DFT results

| Formula | Symmetry | Functional | Adsorption energy ΔE_F calculated with HSE06+D4 [eV] |
|---|---|---|---|
| (001)-oriented Ruddlesden-Popper ZrBa$_2$O$_4$ surface | - | the study of adsorption in HSE06+D4 (starting from r2SCAN's structures) | 0.743 |
| (111)-oriented Al$_2$Ca$_6$O surface | C2/m | the study of adsorption in HSE06+D4 (starting from r2SCAN's structures) | -2.999 |